Zr$_{2}$Ag (I4/mmm) | DFT-r2SCAN | highest phonon frequency: 210 cm-1 | mean phonon frequency: 130 cm-1 | Debye temperature of the mean phonon frequency: 249 K | widest phonon gap: 0 cm-1 | zero point energy: 24.2 meV/atom | isochoric specific heat at 298 K: 0.248 J/(g K)
Au$_{3}$P$_{11}$ (Cm), at 300 K | DFT-r2SCAN | cubic forces at classical thermal displacements percent of harmonic: 17 | four phonon percent of heat carrying phonons scattering: 17 | tunnelling percent of conductivity: 19
Li$_{2}$SiO$_{3}$ (Cmc2$_{1}$) | DFT-r2SCAN | strongest infrared line: 1035 cm-1 | strongest infrared line's intensity: 610 km/mol | total infrared intensity: 3480 km/mol | highest polar longitudinal frequency: 1147 cm-1
Sc4AsP3 (Cmmm) | DFT-r2SCAN | highest phonon energy: 45 meV
AgAuF$_{4}$ (I4/mcm), electron transport | HSE06 with spin–orbit coupling | Seebeck coefficient at 600 K (doping 1e+18 per cm³): -753 μV/K | Seebeck coefficient at 600 K (doping 1e+19 per cm³): -555 μV/K | Seebeck coefficient at 600 K (doping 1e+20 per cm³): -359 μV/K | Seebeck coefficient at 600 K (doping 1e+21 per cm³): -179 μV/K
1T-PtS$_{2}$ (P$\bar{3}$m1) | r2SCAN with spin–orbit coupling (remark: The undoped crystal's own electrons and holes change the coefficient by 10 μV/K or more up to 10¹⁸ per cm³ at 600 K and up to 10¹⁹ at 900 K, and the second set's often at heavier doping and lower temperature too. Those values, of which some even have their sign reversed, hang on the gap, and on giving electrons and holes the same relaxation time. r2SCAN usually makes a gap too narrow. HSE06 gives these bands a gap of 1.29 eV) | undoped Seebeck coefficient (a, 600 K): -253 μV/K | undoped Seebeck coefficient (a, 900 K): -152 μV/K | undoped Seebeck coefficient (c, 600 K): -270 μV/K | undoped Seebeck coefficient (c, 900 K): -225 μV/K
NiSeO$_{3}$ (Pnma) | r2SCAN+U and HSE06 | static dielectric constant: 9.3
ZrW$_{2}$ (Fd$\bar{3}$m) | DFT-r2SCAN | strongest Raman line: 205 cm-1